crystal	symmetry	system	theory	result
Sb2 Sn1 Te4	R-3m	+2.4% biaxial strain parallel to (0001), zero out-of-plane strain	r²SCAN+rVV10	mean distance to the nearest neighbour 3.088 Å; shortest distance from Sn to its first shell of neighbours 3.165 Å; longest distance from Sn to its first shell of neighbours 3.165 Å
Cu3AgCl4	I-42m	+1.6% biaxial strain in the (001) plane, other dimensions held	HSE06 hybrid DFT	mean distance to the nearest neighbour 2.418 Å; shortest distance from Cu to its first shell of neighbours 2.384 Å; longest distance from Cu to its first shell of neighbours 2.397 Å
GaAlB2N4	Amm2	+1.6% biaxial strain in the (001) plane, other dimensions held	r2SCAN meta-GGA	mean distance to the nearest neighbour 1.714 Å; shortest distance from Al to its first shell of neighbours 1.860 Å; longest distance from Al to its first shell of neighbours 1.863 Å
ZrHf2SSe5	P3m1	-1.5% uniaxial strain along [11-20], other dimensions held	r²SCAN+rVV10	mean distance to the nearest neighbour 2.638 Å; shortest distance from Se to its first shell of neighbours 2.657 Å; longest distance from Se to its first shell of neighbours 2.701 Å